crystal & space group & case & method & remark & result \\
\hline
Si₂TeO₃ & C2 & - & MACE-MPA-0 (machine-learned potential) & - & volume per atom 19 Å3/atom \\
W₂N & P-31m & ε_biax = -2% in the (0001) plane & PBE & - & computed band gap 0.0 eV \\
Cu₂TiWO₆ & R3 & - & PBE & - & reciprocal of the direction-averaged inverse hole effective mass 2.198 mₑ \\
RbLuAsI & R3m & - & SCAN & doubtful & reciprocal of the direction-averaged inverse hole effective mass 0.955 mₑ \\